Computed values

Te3S2O15 (C2/c); HSE06; computed Eg (direct): 2.08 eV
V13S24 (C2/m); r2SCAN; Wulff-averaged surface energy: 0.14 J/m²; dominant facet family's share of the equilibrium crystal shape (ECS) area: 60 %; degree of flatness of the equilibrium particle shape: 2.48; particle elongation (Gibbs–Wulff construction): 1.47; E_f of a 5 nm nanoparticle: -1.022 eV per atom